DFT results

TiNiP [Pnma]
functional: DFT-r2SCAN
N_3d(EF) of Ti in states/(eV·Ti atom): 1.12
N_3d(EF) of Ni in states/(eV·Ni atom): 0.53
N_3p(EF) of P in states/(eV·P atom): 0.11

Y5PdSe4 [C2/m]
functional: DFT-r2SCAN
interband imaginary permittivity ε″ at 0.5 eV: 60
interband imaginary permittivity ε″ at 0.75 eV: 41
interband imaginary permittivity ε″ at 1 eV: 27
interband imaginary permittivity ε″ at 1.25 eV: 16
interband imaginary permittivity ε″ at 1.5 eV: 12
interband imaginary permittivity ε″ at 2 eV: 6.1